Simulation summary

1. intermetallic ErZn₁₂ in I4/mmm: r²SCAN (remark: 4f moments left out) net magnetic moment 0.0 μB per atom